{"compound": "GaAlO3", "space_group": "R32", "system": "Si on Ga's site, in the growth that favours it most", "method": "r2SCAN with HSE06 band edges", "formation energy at the VBM for charge state +1 [eV]": -2.71, "formation energy at the VBM for charge state 0 [eV]": 3.28}
{"compound": "ordered GaAs0.75P0.25", "space_group": "P-43m, no. 215", "system": "P on the As site, in the growth that favours it most", "method": "r2SCAN with HSE06 band edges", "formation energy at the VBM for charge state 0 [eV]": 0.01}